{"compound": "orthorhombic NbMoTi2O8", "space_group": "C222, no. 21", "system": "-3% biaxial strain in the (001) plane", "method": "DFT-PBEsol", "magnetic moment per atom [μB/atom]": 0.20}
{"compound": "tetragonal ordered Ba0.5Sr0.5FeO3", "space_group": "P4/mmm, no. 123", "method": "DFT-r2SCAN", "magnetic moment per atom [μB/atom]": 0.78}